A Sn_Si center in Bi2O7Si2 (space group C2/m) (1 of 6 replaced) was studied in WC (remark: doubtful: it includes the strain energy of another functional's geometry), where its energy of substitution equals 4.36 eV.
A V_Mg× center (next to 10 Mg and 2 Y) in Mg5Y (space group R32) (24-atom cell, Mg-rich growth conditions) was studied in revTPSS (remark: doubtful: it includes the strain energy of another functional's geometry), where its E_form equals 1.11 eV.